Task: estimate the vdW-DF-cx result for the CdPb2STe2 (10-10) surface [P-3m1, trigonal] (slab thickness = 11.3 Å).
Answer: ionization potential 4.52 eV

Q: What does r2SCAN give for the (11-20) surface of B3P2As [P3m1] (6.5 Å film)?
A: The ionization potential is 5.81 eV.

Q: What does LDA give for the orthorhombic sodium fluoborate (100) surface (slab thickness = 3.4 Å)?
A: The ionization potential is 9.51 eV.

Task: estimate the HSE06 result for the (100) surface of K3OBr [P4/mbm] (10.9 Å film).
Answer: ionization potential 2.30 eV

Q: What does r2SCAN give for the RaAs2O6 (10-11) surface [P-31m, trigonal] (slab thickness = 10.4 Å)?
A: The ionization potential is 6.88 eV.

Q: What does HSE06 give for the fluorite calcium fluoride (311) surface (slab thickness = 8.2 Å)?
A: The ionization potential is 8.47 eV.
As measured, CaF2 (Fm-3m) has an ionisation energy of 11.96 eV (printed as work function, Fermi energy plus half the gap).

Task: estimate the HSE12 result for the (100) surface of CsCaMnCl6 [C2] (6.9 Å film).
Answer: ionization potential 8.33 eV

Q: What does HSE06 give for the Rh2O3(II)-type gallia (100) surface (slab thickness = 3.7 Å)?
A: The ionization potential is 7.57 eV.

Task: estimate the HSE06 result for a (100) slab of BiCdBaF (slab thickness of about 9 Å, surface indexed in the ordered cell).
Answer: ionization potential 3.14 eV

Task: estimate the HSE06 result for the MnCs2Br6 (111) surface [Fm-3m, cubic] (slab thickness = 12.2 Å).
Answer: ionization potential 6.79 eV

Q: What does r2SCAN give for the laurionite-type HPbOI (010) surface (slab thickness = 6.3 Å)?
A: The ionization potential is 5.63 eV.

Q: What does r2SCAN give for the MoCs2OCl5 (100) surface [I4mm, tetragonal] (slab thickness = 3.6 Å)?
A: The ionization potential is 5.77 eV.